HISS run on NH2-treated Ga dangling bond (N3 back-bonded) near the SiO2/GaN interface on the polar faces, at a depth of 0.6 Å in GaN, measured from interface 1 between its Ga face (0001) and SiO2 (remark: one site in one model; the site was built around H, so may be tight; a lower structure may be missing; the passivant also bonds to other atoms; its depth differs with its charge; not checked against measurements) finished: ΔE_rxn for passivation against N2 and H2 molecules at a mid-gap E_F of GaN (negative exothermic) = -1.13 eV, ΔE_pass for NH3 → 1/2 H2 passivation (exothermic < 0), E_F at midgap of GaN = 0.09 eV